Simulation summary

According to r²SCAN+rVV10, the reaction O-SiMe3* + H2O → O-H* + SiMe3(OH) (inhibitor's displacement; following O-H* + SiMe3(NMe2) → O-SiMe3* + HNMe2; the grafted Si is bonded to one O of the surface) on α-cristobalite SiO2(101) with 4.9 single silanols per nm² (1.63 nm² cell) has a Bader charge of the reacting Si atom at the transition state of 3.01 e and a Bader charge of the reacting H atom at the transition state of 0.65 e. According to DFT-r2SCAN, O interstitial in amorphous InGaZnO<sub>4</sub> (cooling rate 3 K/ps) (local structure when q = 0: peroxide unit, one O bound to Ga/Ga at 1.93/1.94 Å, the other to In/Zn at 2.25/2.38 Å) (remark: a learned potential made the glass; not checked against measurements, and a related check on crystals missed; one site in one model) has a (0/-2) CTL above the VBM of 0.82 eV. At the r²SCAN-D4//PBE0-D3(BJ) level, the gas-phase reaction Hf(iPr)4 → HfH(iPr)3 + propene (remark: not checked against measurements; the saddle lies below the separated products) shows a single-step enthalpy barrier at 298 K of 104.2 kJ/mol. According to DFT-r2SCAN, ordered Pb-for-Ge substitution (1 per 16 Ge sites) in Ge [Fd-3m] (electrically neutral F-43m cell of Ge<sub>15</sub>Pb, tensile test along [111], fully relaxed apart from the imposed strain) has a strain energy at 15% tensile strain of 167.3 meV atom⁻¹, a strain energy at 16.5% tensile strain of 193.1 meV atom⁻¹, a strain energy at 17.5% tensile strain of 211.5 meV atom⁻¹, a strain energy at 18.8% tensile strain of 233.3 meV atom⁻¹ and a strain energy at 20% tensile strain of 254.3 meV atom⁻¹. At the scalar-relativistic MP2 level, a pair of neutral Li and Kr atoms in vacuum (classical trajectories on the repulsive branch of the lowest potential curve found, at the stated c.m. energy) (remark: not checked against measurements) shows a transport cross-section σ<sub>tr</sub> at E = 100 eV of 2.06 Å², a transport cross-section σ<sub>tr</sub> at E = 300 eV of 0.991 Å², a transport cross-section σ<sub>tr</sub> at E = 1000 eV of 0.395 Å² and a transport cross-section σ<sub>tr</sub> at E = 3000 eV of 0.143 Å². At the transition-state theory on rev-vdW-DF2//r²SCAN+rVV10 level, the reaction C3H7Cl2Si* + H2O → C3H8Cl2Si + OH* at a full inhibitor layer of trichloro(propyl)silane (bound by Si(nPr)Cl3 → SiC3H7Cl2* + Cl*; 2.0 per nm²) on clean copper (111) surface (10 Pa gas pressure, 1.48 nm² cell) (remark: r2SCAN+rVV10 missed its lab check on layers' densities and losses; includes a rearrangement of the surface) shows a log10 of the site-normalised net rate (s⁻¹) at 150 °C, parallel reactions not considered of -9.0, a log10 of the site-normalised net rate (s⁻¹) at 250 °C, parallel reactions not considered of -7.1, a log10 of the site-normalised net rate (s⁻¹) at 350 °C, parallel reactions not considered of -5.8 and a log10 of the site-normalised net rate (s⁻¹) at 450 °C, parallel reactions not considered of -4.8. At the transition-state theory on r²SCAN+rVV10 level, the reaction Hacac → acac* + H* (by O-H scission, opening one of the surface's Si-N bonds; Hacac = acetylacetone (enol)) on amorphous Si3N4 with 4.3 NH2 and 4.3 NH per nm² (1.16 nm² cell, gas at 10 Pa) (remark: this method missed its lab check on sticking probabilities; its edge-sharing tetrahedra may be unusually reactive; one patch of a glass that a learned potential made; the slab has a lower form; with estimated vibrations) shows a log10 of the forward prefactor in s⁻¹ at 250 °C, with the adsorbed state as the initial state of 11.6 and a log10(k/s⁻¹) from the adsorbed state at 250 °C of 8.5. According to ωB97M-V//ωB97X-D3(BJ), the exit-channel complex of the gas-phase CoCl<sub>2</sub> + AlH<sub>3</sub> → CoHCl + AlH<sub>2</sub>Cl ligand exchange (quartet state) (remark: not checked against measurements) has a relative enthalpy ΔH at 298 K (isolated reactants taken as zero) of -154.4 kJ/mol. According to DFT-r2SCAN, the Sn-for-In substitution with H introduced near the bixbyite In<sub>2</sub>O<sub>3</sub>(001)/amorphous Al<sub>2</sub>O<sub>3</sub> heterointerface (6.6 Å away from interface 1, within the bixbyite In<sub>2</sub>O<sub>3</sub>) (remark: one site in one model; not checked against measurements) has a binding energy (positive if bound) relative to interstitial H 7.3 Å into the bixbyite In2O3 (Fermi level at the VBM of bixbyite In2O3) of -0.46 eV, a binding energy (positive if bound) relative to interstitial H 7.3 Å into the bixbyite In2O3 (Fermi level at mid-gap of bixbyite In2O3) of -0.46 eV and a binding energy (positive if bound) relative to interstitial H 7.3 Å into the bixbyite In2O3 (Fermi level at the CBM of bixbyite In2O3) of -0.46 eV. According to optB88-vdW//rev-vdW-DF2, PtSi(011) (Si termination, axes b < a < c) with a CN adlayer (surface cell area 1.58 nm²) (remark: not checked against measurements; the surface itself rearranges) has a mean energy of formation per adspecies at a surface density of 5.7 nm⁻², relative to CH<sub>4</sub>(g), NH<sub>3</sub>(g) and H<sub>2</sub>(g) of 2.38 eV and a mean energy of formation per adspecies at a surface density of 6.3 nm⁻², relative to CH<sub>4</sub>(g), NH<sub>3</sub>(g) and H<sub>2</sub>(g) of 2.47 eV. According to rev-vdW-DF2, C2 adsorbed on the Co (0001) facet has a smallest bond length between C of the adsorbate and Co of the surface of 1.87 angstrom and a length of the C–C bond in the adsorbed state of 1.34 angstrom. At the DFT-r2SCAN level, tetragonal P42/nmc HfO<sub>2</sub> co-doped with Gd on 6.25% of cation sites and F on 3.12% of anion sites (fully relaxed Hf<sub>30</sub>Gd<sub>2</sub>O<sub>62</sub>F<sub>2</sub> supercell, one special quasi-random structure) (remark: not checked against measurements; the tetragonal cell is distorted, and is tetragonal only on average) shows a short lattice constant of the pseudocubic cell of 5.092 angstrom, an intermediate edge length of the pseudocubic cell of 5.109 angstrom and a longest pseudocubic lattice constant of 5.221 angstrom. According to HSE06 on r²SCAN+rVV10 geometries, a 5-layer stack of BN in Ab Bc Cb Ac Cb stacking (stacking order: bottom → top, anions: uppercase) (remark: not checked against measurements) has a calculated energy gap of 5.47 eV. At the PBEsol on rescaled r²SCAN geometries level, cleavage fracture on (10-11) planes in Be [P6<sub>3</sub>/mmc] (bulk interplanar distance at the cut d = 1.43 Å) (remark: not checked against measurements) shows a relaxed W<sub>sep</sub> (1×1 cell, total for the two surfaces) of 4.15 J/m^2, an unrelaxed cleavage energy (total for both faces) of 4.24 J/m^2 and an ideal cleavage strength (rigid separation, estimated at the opening where the r2SCAN stress peaks) of 37.0 GPa. At the transition-state theory on r²SCAN+rVV10 level, one He atom in amorphous SiBCN with 8% H (modelled as Si28B24N54C8H10) (at one cell's bottleneck, in a ring of 4 Si, 5 B and 9 N atoms, centred 1.82 Å from the nearest atom of the undisturbed glass, closest contact He to H 1.91 Å) (remark: not checked against measurements; the glass is a bond-switching model; uncertain by an order of magnitude or more; a real film may be far more permeable) shows a log10 P at 25 °C for that cell (dilute-gas permeability P in mol/(m·s·Pa)) of -15.1, a log10 P at 200 °C for that cell (dilute-gas permeability P in mol/(m·s·Pa)) of -14.3 and a log10 P at 400 °C for that cell (dilute-gas permeability P in mol/(m·s·Pa)) of -13.8. According to ωB97M-V/SMD//B3LYP-D4, the first intermediate in the aqueous cleavage of the Si-O bond of Si(OH)2-O in the ring Si(OH)2O(SiH2O)2 (a cluster model of strained SiO2) by acid hydrolysis with H3O⁺ (3 further explicit waters, etchant at 1 mol/L, associative path; at this point: adduct) has a Si-O Wiberg bond order (bond to the leaving group) of 0.69, an IAO partial charge of the central Si of 1.89 e and a charge of the departing O atom in the intrinsic atomic orbital basis of -1.02 e.